Calculations on K3LiNa2O6Te (No. 9) with r2SCAN yield a single-crystal elastic constant C11 of 110 GPa, a single-crystal elastic constant C12 of 26.3 GPa, a single-crystal elastic constant C13 of 47.9 GPa, a single-crystal elastic constant C22 of 122 GPa, a single-crystal elastic constant C23 of 30.3 GPa and a single-crystal elastic constant C33 of 105 GPa. Calculations on Ba8FeNb6O24 (No. 12) with r2SCAN+U yield an electron effective mass m_n* (density of states) of 2.8 m₀, an effective density of states for electrons at T = 300 K of 1.2e+20 per cm³, an energy distance to the next-lowest conduction band with the same spin orientation of 0.00 eV, a hole effective mass m_p* of 8.3 m₀, a hole DOS mass m_dh of 5.9 m₀ and a VB effective density of states at 300 K of 3.6e+20 per cm³.